When BiTlTe$_2$ [R-3m] is calculated with r2SCAN with spin–orbit coupling (remark: The undoped crystal's own electrons and holes change the coefficient by 10 μV/K or more up to 10¹⁹ per cm³ at 300 K, up to 10¹⁹ at 600 K and up to 10²⁰ at 900 K, and the second set's often at heavier doping and lower temperature too. Those values, of which some even have their sign reversed, hang on the gap, and on giving electrons and holes the same relaxation time. r2SCAN usually makes a gap too narrow. HSE06 gives these bands a gap of 0.05 eV), the intrinsic carrier concentration n$_i$ at T = 300 K is 1.5e+18 cm⁻³, the intrinsic carrier concentration n$_i$ at T = 600 K is 1e+19 cm⁻³ and the intrinsic carrier concentration n$_i$ at T = 900 K is 3.2e+19 cm⁻³. When NiYSb [F-43m] is calculated with HSE06 with spin–orbit coupling, the intrinsic carrier concentration n$_i$ at T = 300 K is 1.5e+16 cm⁻³, the intrinsic carrier concentration n$_i$ at T = 600 K is 1.7e+18 cm⁻³ and the intrinsic carrier concentration n$_i$ at T = 900 K is 1.1e+19 cm⁻³. When La2Te2S [Cmc21] is calculated with HSE06 with spin–orbit coupling, the intrinsic carrier concentration n$_i$ at T = 900 K is 3.4e+15 cm⁻³. We ran HSE06 with spin–orbit coupling on SnCdSbAs [I2$_1$2$_1$2$_1$] and found that its intrinsic carrier concentration n$_i$ at T = 300 K is 3.9e+17 cm⁻³, its intrinsic carrier concentration n$_i$ at T = 600 K is 1.7e+18 cm⁻³ and its intrinsic carrier concentration n$_i$ at T = 900 K is 4.6e+18 cm⁻³.